With DLPNO-CCSD(T)/CBS//B3LYP-D4 plus ωB97M-V/SMD solvation, we obtain for the aqueous In(OH)2(H2O)-PH2 + OH⁻ reaction (In–P cleavage, InP cluster model) (1 further explicit water, etchant at 1 mol/L, hydrolysis) (remark: this method missed its lab check; the metal has fewer neighbors than in many solids, so may react far more easily than its film; the metal may hold too few waters; with so few waters the barrier may be far off; ωB97M-V's barriers on metals are below measured ones) an overall free-energy barrier ΔG‡ (25 °C, largest climb from the reactants or any earlier minimum) of 106.5 kJ/mol and a log10 of the reaction rate per bond in 1/s from the Eyring equation at 25 °C with 1 M etchant of -5.9. With ωB97M-V/C-PCM//B3LYP-D4, we obtain for the aqueous oxidation of the Si-H bond of Si(GeH3)3-H (a cluster model of SiGe) by H2O2 with HF (3 further explicit waters, etchant at 1 mol/L, its parts already together, one-step oxidation) (remark: this method missed its lab check) an overall free-energy barrier ΔG‡ (25 °C, largest climb from the reactants or any earlier minimum) of 149.1 kJ/mol and a log10(k_Eyring/s⁻¹) per bond at 25 °C with 1 mol/L pre-associated etchant of -13.3. Calculations on aqueous H3PO4 cleaving the Si-O bond of Si(C(CH3)3)(OH)2-OSiH3 (low-k film or silane monolayer, cluster model) (3 further explicit waters, etchant at 1 mol/L, associative path) with ωB97M-V/C-PCM//B3LYP-D4 (remark: this method missed its lab check) yield an overall free-energy barrier ΔG‡ (25 °C, largest climb from the reactants or any earlier minimum) of 103.2 kJ/mol and a log10 of the reaction rate per bond in 1/s from the Eyring equation at 25 °C with 1 M etchant of -5.3. With PBE0-D3(BJ)/SMD//B3LYP-D4, we obtain for the rupture of the Si–N bond of Si(OH)3-NHSi(OH)3 (a molecular model of silicon nitride) by the HF2⁻ anion together with the NH4⁺ cation in water (3 further explicit waters, etchant at 1 mol/L, its parts already together, an alternative to the lowest path found, associative path) (remark: this method missed its lab check; ωB97M-V's Si-N barriers are far below those from measured etch rates) an overall free-energy barrier ΔG‡ (25 °C, largest climb from the reactants or any earlier minimum) of 48.7 kJ/mol. With ωB97M-V/SMD//B3LYP-D4, we obtain for the aqueous cleavage of the Si-Si bond of Si(SiH3)F2-SiH3 (a cluster model of silicon) by OH⁻ (2 further explicit waters, etchant at 1 mol/L, an alternative to the lowest path found, associative path) (remark: this method missed its lab check; rough, as a constrained structure stands in for a saddle) an overall free-energy barrier ΔG‡ (25 °C, largest climb from the reactants or any earlier minimum) of 41.0 kJ/mol. With ωB97M-V/SMD//B3LYP-D4, we obtain for HF/H3O⁺-mediated aqueous Si-O bond scission in Si(C2H5)(CH3)2-OSiH3, modelling a silylated oxide or a low-k film (3 further explicit waters, etchant at 1 mol/L, its parts already together, direct path with no adduct) (remark: this method missed its lab check) an overall free-energy barrier ΔG‡ (25 °C, largest climb from the reactants or any earlier minimum) of 79.4 kJ/mol and a log10(k_Eyring/s⁻¹) per bond at 25 °C with 1 mol/L pre-associated etchant of -1.1. With r2SCAN-D4/SMD//B3LYP-D4, we obtain for Si-O bond breaking by F⁻(aq) in SiO2 modeled as a Si(OH)2F-OSiH3 cluster (no further explicit waters, etchant at 1 mol/L, associative path) (remark: this method missed its lab check; with so few waters the barrier may be far off) an overall free-energy barrier ΔG‡ (25 °C, largest climb from the reactants or any earlier minimum) of 64.2 kJ/mol and a log10 of the reaction rate per bond in 1/s from the Eyring equation at 25 °C with 1 M etchant of 1.5. With r2SCAN-D4/SMD//B3LYP-D4, we obtain for the oxidation of the Si–Si bond in the silicon cluster model SiH2F-SiH3 by ClO⁻ in aqueous solution (3 further explicit waters, etchant at 1 mol/L, an alternative to the lowest path found, multistep oxidation) (remark: this method missed its lab check; only the oxidant's O transfer was searched, and its Cl transfer may be much faster) an overall free-energy barrier ΔG‡ (25 °C, largest climb from the reactants or any earlier minimum) of 39.3 kJ/mol. With PBE0-D3(BJ)/SMD//B3LYP-D4, we obtain for the aqueous cleavage of the Si-N bond of SiCl(OH)2-NHSiH3 (a cluster model of nitride with leftover Cl) by two HF (3 further explicit waters, etchant at 1 mol/L, its parts already together, associative path) (remark: this method missed its lab check; ωB97M-V's Si-N barriers are far below those from measured etch rates) an overall free-energy barrier ΔG‡ (25 °C, largest climb from the reactants or any earlier minimum) of 52.4 kJ/mol and a log10(k_Eyring/s⁻¹) per bond at 25 °C with 1 mol/L pre-associated etchant of 3.6. Calculations on the aqueous cleavage of the Ge-Ge bond of Ge(GeH3)(OH)2-GeH3 (a cluster model of germanium) by F⁻ (1 further explicit water, etchant at 1 mol/L, associative path) with PBE0-D3(BJ)/SMD//B3LYP-D4 (remark: this method missed its lab check; with so few waters the barrier may be far off; ωB97M-V's barriers for Ge and SiGe are far above those from measured etch rates) yield an overall free-energy barrier ΔG‡ (25 °C, largest climb from the reactants or any earlier minimum) of 82.5 kJ/mol and a log10 of the reaction rate per bond in 1/s from the Eyring equation at 25 °C with 1 M etchant of -1.7. Calculations on W-O bond breaking by Cl⁻(aq) in WO3 modeled as a WO2(OH)-OWO2OH cluster (3 further explicit waters, etchant at 1 mol/L, an alternative to the lowest path found, a path on which the metal first binds the new group) with ωB97M-V/C-PCM//B3LYP-D4 (remark: this method missed its lab check; the metal has fewer neighbors than in many solids, so may react far more easily than its film; the metal may hold too few waters; ωB97M-V's barriers on metals are below measured ones; forms with a further bridge, which can be much lower, were left out) yield an overall free-energy barrier ΔG‡ (25 °C, largest climb from the reactants or any earlier minimum) of 75.8 kJ/mol. With ωB97M-V/SMD//B3LYP-D4, we obtain for aqueous HF cleavage of the Si-O bond of Si(CH3)2-O in the ring cluster Si(CH3)2O(SiH2O) (model of a low-k organosilicate dielectric) (3 further explicit waters, etchant at 1 mol/L, associative path) (remark: this method missed its lab check; a structure keeps a stray imaginary mode) an overall free-energy barrier ΔG‡ (25 °C, largest climb from the reactants or any earlier minimum) of 36.2 kJ/mol, a log10 of the reaction rate per bond in 1/s from the Eyring equation at 25 °C with 1 M etchant of 6.4 and a log10 of the dilute-limit bimolecular TST rate constant per bond in M⁻¹ s⁻¹ at 25 °C of 6.4. Calculations on the aqueous oxidation of the Si-As bond of SiH2(OH)-AsH2 (a cluster model of arsenic-doped silicon) by H2O2 with HCl (3 further explicit waters, etchant at 1 mol/L, its parts already together, an alternative to the lowest path found, multistep oxidation) with LC-ωPBE-D3(BJ)/SMD//B3LYP-D4 (remark: this method missed its lab check) yield an overall free-energy barrier ΔG‡ (25 °C, largest climb from the reactants or any earlier minimum) of 104.9 kJ/mol. With PBE0-D3(BJ)/SMD//B3LYP-D4, we obtain for the H3PO4-assisted reaction of H2O with Si(SiH3)2(OH)-H (Si cluster model) that breaks the Si–H bond in aqueous solution (3 further explicit waters, etchant at 1 mol/L, associative path) (remark: this method missed its lab check) an overall free-energy barrier ΔG‡ (25 °C, largest climb from the reactants or any earlier minimum) of 97.9 kJ/mol and a log10 of the reaction rate per bond in 1/s from the Eyring equation at 25 °C with 1 M etchant of -4.4. Calculations on the aqueous cleavage of the Si-O bond of Si(OH)3-OSiH3 (a cluster model of SiO2) by H3PO4 (4 further explicit waters, etchant at 1 mol/L, associative path) with r2SCAN-D4/SMD//B3LYP-D4 (remark: this method missed its lab check) yield an overall free-energy barrier ΔG‡ (25 °C, largest climb from the reactants or any earlier minimum) of 56.9 kJ/mol and a log10 of the reaction rate per bond in 1/s from the Eyring equation at 25 °C with 1 M etchant of 2.8. Calculations on the Si–Si bond-breaking reaction of NH4⁺/F⁻ with SiF3-SiH3, a cluster model for silicon, in water (3 further explicit waters, etchant at 1 mol/L, its parts already together, associative path) with ωB97M-V/C-PCM//B3LYP-D4 (remark: this method missed its lab check) yield an overall free-energy barrier ΔG‡ (25 °C, largest climb from the reactants or any earlier minimum) of 85.5 kJ/mol and a log10(k_Eyring/s⁻¹) per bond at 25 °C with 1 mol/L pre-associated etchant of -2.2. With ωB97M-V/SMD//B3LYP-D4, we obtain for the aqueous Si(OH)F2-OSi(OH)3 + H2F3⁻ reaction (Si–O cleavage, SiO2 cluster model) (3 further explicit waters, etchant at 1 mol/L, an alternative to the lowest path found, associative path) (remark: this method missed its lab check) an overall free-energy barrier ΔG‡ (25 °C, largest climb from the reactants or any earlier minimum) of 28.9 kJ/mol. Calculations on the breaking of the Sc-O bond in a cluster model of Sc2O3, Sc(OH)F(H2O)-OSc(OH)2(H2O), by aqueous H2O2 along a pathway that preserves the latter's O-O bond (3 further explicit waters, etchant at 1 mol/L, a path on which the metal first binds the new group) with ωB97M-V/C-PCM//B3LYP-D4 (remark: this method missed its lab check; the metal has fewer neighbors than in many solids, so may react far more easily than its film; the metal may hold too few waters; ωB97M-V's barriers on metals are below measured ones; forms with a further bridge, which can be much lower, were left out) yield a Gibbs free energy of activation ΔG‡ at 25 °C for the greatest climb from the reactants or any previously reached minimum (whether or not on the path) of 46.5 kJ/mol and a log10 of the reaction rate per bond in 1/s from the Eyring equation at 25 °C with 1 M etchant of 4.7. With LC-ωPBE-D3(BJ)/SMD//B3LYP-D4, we obtain for the aqueous oxidation of the Si-Ge bond of Si(OH)2-Ge on an edge of a ten-atom cage cut from silicon and capped with H, as on a (100) face, with Si elsewhere (a cluster model of SiGe) by HO2⁻ (3 further explicit waters, etchant at 1 mol/L, multistep oxidation) (remark: this method missed its lab check; ωB97M-V's barriers for Ge and SiGe are far above those from measured etch rates) an overall free-energy barrier ΔG‡ (25 °C, largest climb from the reactants or any earlier minimum) of 55.5 kJ/mol and a log10 of the reaction rate per bond in 1/s from the Eyring equation at 25 °C with 1 M etchant of 3.1. With LC-ωPBE-D3(BJ)/SMD//B3LYP-D4, we obtain for SiH(SiH3)2-H + F⁻ (aqueous Si-H cleavage, Si cluster model) (6 further explicit waters, etchant at 1 mol/L, associative path) (remark: this method missed its lab check) an overall free-energy barrier ΔG‡ (25 °C, largest climb from the reactants or any earlier minimum) of 110.4 kJ/mol and a log10 of the reaction rate per bond in 1/s from the Eyring equation at 25 °C with 1 M etchant of -6.5. Calculations on the aqueous-phase oxidation of SiF-Si at its Si-Si bond (corner site, H-passivated Si10 cluster, (111) model) by H2O2 with HCl (3 further explicit waters, etchant at 1 mol/L, its parts already together, multistep oxidation) with PBE0-D3(BJ)/SMD//B3LYP-D4 (remark: this method missed its lab check) yield an overall free-energy barrier ΔG‡ (25 °C, largest climb from the reactants or any earlier minimum) of 91.9 kJ/mol and a log10(k_Eyring/s⁻¹) per bond at 25 °C with 1 mol/L pre-associated etchant of -3.3. Calculations on the aqueous cleavage of the Si-H bond of Si-H on the dimer of a nine-atom cage cut from Si(100) and capped with H (a cluster model of silicon) by acid hydrolysis with H3O⁺ (3 further explicit waters, etchant at 1 mol/L, direct path with no adduct) with r2SCAN-D4/SMD//B3LYP-D4 (remark: this method missed its lab check; probably too high, as the hydronium must stay beside the bond) yield an overall free-energy barrier ΔG‡ (25 °C, largest climb from the reactants or any earlier minimum) of 155.4 kJ/mol and a log10 of the reaction rate per bond in 1/s from the Eyring equation at 25 °C with 1 M etchant of -14.4. With LC-ωPBE-D3(BJ)/SMD//B3LYP-D4, we obtain for the NH3-assisted H2O2 oxidation of the Si-Si bond of the Si model cluster SiHF2-SiH3 in aqueous solution (3 further explicit waters, etchant at 1 mol/L, its parts already together, an alternative to the lowest path found, multistep oxidation) (remark: this method missed its lab check) an overall free-energy barrier ΔG‡ (25 °C, largest climb from the reactants or any earlier minimum) of 49.0 kJ/mol. Calculations on the aqueous cleavage of the Si-Si bond of Si(SiH3)F2-SiH3 (a cluster model of silicon) by F⁻ (no further explicit waters, etchant at 1 mol/L, associative path) with ωB97M-V/C-PCM//B3LYP-D4 (remark: this method missed its lab check; rough, as its top isn't a saddle; with so few waters the barrier may be far off) yield an overall free-energy barrier ΔG‡ (25 °C, largest climb from the reactants or any earlier minimum) of 65.7 kJ/mol and a log10 of the reaction rate per bond in 1/s from the Eyring equation at 25 °C with 1 M etchant of 1.3. Calculations on the H3PO4-assisted Si-N hydrolysis step in aqueous etching of SiBN (modeled by the SiF3-NHBH2 cluster) (3 further explicit waters, etchant at 1 mol/L, associative path) with PBE0-D3(BJ)/SMD//B3LYP-D4 (remark: this method missed its lab check; ωB97M-V's Si-N barriers are far below those from measured etch rates) yield an overall free-energy barrier ΔG‡ (25 °C, largest climb from the reactants or any earlier minimum) of 59.0 kJ/mol and a log10 of the reaction rate per bond in 1/s from the Eyring equation at 25 °C with 1 M etchant of 2.5. Calculations on neutral Si–Ge bond hydrolysis in Si(GeH3)(OH)2–GeH3 (SiGe cluster model) in water (6 further explicit waters, in pure water, associative path) with ωB97M-V/SMD//B3LYP-D4 (remark: this method missed its lab check; ωB97M-V's barriers for Ge and SiGe are far above those from measured etch rates) yield an overall free-energy barrier ΔG‡ (25 °C, largest climb from the reactants or any earlier minimum) of 73.7 kJ/mol and a log₁₀(k_TST/s⁻¹) per bond (pure H₂O, 25 °C) of -0.1. With ωB97M-V/C-PCM//B3LYP-D4, we obtain for the aqueous cleavage of the W-O bond of WO2(OH)-OWO2OH (a cluster model of WO3) by water (no further explicit waters, etchant at 1 mol/L, hydrolysis) (remark: this method missed its lab check; the metal has fewer neighbors than in many solids, so may react far more easily than its film; the metal may hold too few waters; ωB97M-V's barriers on metals are below measured ones; forms with a further bridge, which can be much lower, were left out) an overall free-energy barrier ΔG‡ (25 °C, largest climb from the reactants or any earlier minimum) of 54.6 kJ/mol and a log₁₀(k_TST/s⁻¹) per bond (pure H₂O, 25 °C) of 3.2. With DLPNO-CCSD(T)/CBS//B3LYP-D4 plus ωB97M-V/SMD solvation, we obtain for the wet-etch reaction in which liquid water breaks the Si-Si bond of silicon modeled as a Si(SiH3)F2-SiH3 cluster (4 further explicit waters, in pure water, an alternative to the lowest path found, associative path) (remark: this method missed its lab check) an overall free-energy barrier ΔG‡ (25 °C, largest climb from the reactants or any earlier minimum) of 98.8 kJ/mol. With DLPNO-CCSD(T)/CBS//B3LYP-D4 plus ωB97M-V/SMD solvation, we obtain for Si–C scission (cluster: Si(OH)3-CH3, model for: low-k OSG, etchant: aq. HF2⁻) (4 further explicit waters, etchant at 1 mol/L, an alternative to the lowest path found, direct path with no adduct) (remark: this method missed its lab check) an overall free-energy barrier ΔG‡ (25 °C, largest climb from the reactants or any earlier minimum) of 165.6 kJ/mol. Calculations on the aqueous cleavage of the Si-N bond of SiF3-N(SiH3)2 (a cluster model of silicon nitride) by OH⁻ (1 further explicit water, etchant at 1 mol/L, associative path) with ωB97M-V/C-PCM//B3LYP-D4 (remark: this method missed its lab check; with so few waters the barrier may be far off; ωB97M-V's Si-N barriers are far below those from measured etch rates) yield an overall free-energy barrier ΔG‡ (25 °C, largest climb from the reactants or any earlier minimum) of 98.0 kJ/mol and a log10 of the reaction rate per bond in 1/s from the Eyring equation at 25 °C with 1 M etchant of -4.4. With LC-ωPBE-D3(BJ)/SMD//B3LYP-D4, we obtain for the aqueous cleavage of the Ga-Sb bond of GaCl2(H2O)-SbH2 (a cluster model of GaSb) by H3PO4 (3 further explicit waters, etchant at 1 mol/L, a path on which the metal first binds the new group) (remark: this method missed its lab check; the metal has fewer neighbors than in many solids, so may react far more easily than its film; the metal may hold too few waters; ωB97M-V's barriers on metals are below measured ones) an overall free-energy barrier ΔG‡ (25 °C, largest climb from the reactants or any earlier minimum) of 71.6 kJ/mol and a log10 of the reaction rate per bond in 1/s from the Eyring equation at 25 °C with 1 M etchant of 0.3. Calculations on the aqueous cleavage of the Ga-O bond of Ga(OH)2(H2O)-OSn(OH)3 (a cluster model of an oxide of In, Ga, Zn or Sn, such as IGZO or ITO) by H3PO4 (3 further explicit waters, etchant at 1 mol/L, a path on which the metal first binds the new group) with ωB97M-V/C-PCM//B3LYP-D4 (remark: this method missed its lab check; rough, as its top isn't a saddle; the metal has fewer neighbors than in many solids, so may react far more easily than its film; the metal may hold too few waters; ωB97M-V's barriers on metals are below measured ones; forms with a further bridge, which can be much lower, were left out) yield an overall free-energy barrier ΔG‡ (25 °C, largest climb from the reactants or any earlier minimum) of 35.0 kJ/mol and a log10 of the reaction rate per bond in 1/s from the Eyring equation at 25 °C with 1 M etchant of 6.7.